Calculated properties

## tetragonal InGaSb₂(112) [zincblende (110)]/chalcopyrite AgAlTe₂(110) interface, lattice match 2
r2SCAN+rVV10 results
ideal work of separation: 0.94 J m-2
minimum atom–atom separation across the interface: 2.66 angstrom
interface dipole: -0.14 eV

## Pnnm PtGe2(010) on Fm-3m MgO(100)
r2SCAN+rVV10 results
remark: this method failed a lab check: work of separation
work of separation W_sep: 0.73 J m-2